{"formula": "Si(110) with adsorbed H covering the rest of the surface", "case": "band of the Si-H stretch of SiH bonded to three Si (2 modes per cell) at the reacting site before the step SiH2Cl2(g) → SiH2Cl* + Cl* (at two bonded surface atoms (bare Si and bare Si)), 1.3 nm² cell", "xc": "rev-vdW-DF2", "remark": "not checked against measurements", "integrated IR absorption intensity per cell, polarised along the surface normal [km/mol]": 18}
{"formula": "α-cristobalite SiO2(101) with 4.9 single silanols per nm²", "case": "band of the Si-O stretch of OH bonded to Si (mixed with the bend of OH bonded to Si; motion of the slab's own bonds; the lower in wavenumber of 2 such; one mode per cell) at the reacting site after the step Hf-O-H* + ZrCl4 → Hf-O-ZrCl3* + HCl (earlier: HfCl4 binds at O-H and loses Cl as HCl, then H2O replaces the grafted group's Cl with OH, releasing HCl (three times)), 1.6 nm² cell", "xc": "rev-vdW-DF2", "remark": "not checked against measurements; the product may have lower forms", "integrated IR absorption intensity per cell, polarised along the surface normal [km/mol]": 15}